Simulation summary

low-density amorphous InGaZnO4 (5.53 g/cm³), In atom (bonded to 6 O; 2.69 Å from the defect) at interstitial H (charge +1; as a hydroxyl; nearest metals Zn at 2.4 Å, Zn at 2.4 Å, Zn at 2.4 Å, Ga at 2.4 Å and In at 2.7 Å) | r²SCAN (remark: such values missed their lab check, which had only other elements; a learned potential made the glass) | quadrupole coupling C_Q of ¹¹⁵In: 224 MHz | field-gradient asymmetry η: 0.56